DFT results

Calculations on CGe2Sn [#160] (external pressure of 6 GPa) with vdW-DF-cx yield a cell volume per atom of 19 Å³ per atom. With GFN1-xTB (tight binding), we obtain for Pb4Se4TeZn [#87] a minimum optical phonon frequency ω_min at the Γ point (imaginary modes negative) of 41.38 cm⁻¹. With HSEsol, we obtain for La2YInN [P4/mmm] (remark: doubtful: it includes the strain energy of another functional's geometry) an alloy formation enthalpy from the Pm-3m parent compounds La3InN and Y3InN of 30.53 meV/atom. Calculations on MgPtZnIn [F-43m] with r2SCAN yield a formation enthalpy of -0.4 eV atom⁻¹. With PBEsol, we obtain for Al4AsGaSb4 [#160] (ε_biax = +1.5% in the (0001) plane) (remark: doubtful: the gap is so narrow that the bands may be crossed or inverted) a calculated energy band gap of 0.0 eV. With MS0, we obtain for AlRh3 [#221] a cell volume per atom of 14 Å³ per atom. Calculations on InLaMgZn2 [#119] with r2SCAN yield an electrical resistivity at 300 K of 22 μΩ cm. With MVS, we obtain for Al5InSb6 [#146] a calculated Eg^dir of 1.846 eV. With HSE06+D3, we obtain for BiBrS [#11] a minimum optical phonon frequency ω_min at the Γ point (imaginary modes negative) of 33.25 cm⁻¹. Calculations on B2CoNi [#38] (external pressure of 4 GPa) with BEEF-vdW yield a DOS near EF (about ±0.2 eV) of 0.519 states/eV per atom, a mean Fermi velocity ⟨vF⟩ of 3.265 10⁵ m/s, a directionally averaged bare plasma frequency of 4.793 eV and a bulk resistivity × MFP, directional mean of 8.177 10⁻¹⁶ Ω m². Calculations on V4WCr [P4/mmm] with SevenNet-l3i5 (machine-learned potential) (remark: doubtful: the cell is unstable against strain in DFT) yield a bulk modulus B0 of 240 GPa. Calculations on Co3N [#187] with PBEsol+SOC yield a DOS near EF (about ±0.2 eV) of 0.793 states/eV per atom, a max. atomic spin moment ms of 1.871 μB and a maximum absolute local orbital moment of 0.084 μB. Calculations on Cd3HgSe3Te3Zn2 [#8] with PBEsol+D3(BJ) (remark: doubtful: it includes the strain energy of another functional's geometry) yield a formation enthalpy of -0.3 eV atom⁻¹. With MACE-MPA-0 (machine-learned potential), we obtain for PdPt5Ta4 [#38] an arithmetic mean of the Voigt and Reuss shear moduli of 75.37 GPa, a modulus of elasticity (Hill average) of 204.1 GPa, a highest zone-center phonon frequency of the computed cell of 170.6 cm⁻¹, an alloy formation enthalpy from the I4/mmm parent compounds Ta2Pd3 and Ta2Pt3 of -12.54 meV/atom, a Poisson's ratio (Voigt–Reuss–Hill average) of 0.354 and a speed of sound (longitudinal, polycrystalline) of 4.263 km/s. With LDA, we obtain for c-BN (+3.6% [111] uniaxial strain) an E_strained − E_unstrained of 22.04 meV/atom and a uniaxial stress (+ tensile, − compressive) of 32.87 GPa. Calculations on Al3As2N [#119] (external pressure of 4 GPa) with LAK yield a cell volume per atom of 17 Å³ per atom.